Calculated properties

MgHg2S3 (Cc) by WC => calculated energy gap 0.62 eV
KCu4Bi3 (P4/mmm, no. 123) by PET-OMat-S (machine-learned potential) => bulk modulus K 40 GPa
HfVRuNi (P4mm, no. 99), in the HfTiRuNi lattice by PBEsol+SOC => magnetic moment 0.19 μB per atom
YPd2Sn2 (P4/nmm, no. 129) by HSE => E_f -0.87 eV atom⁻¹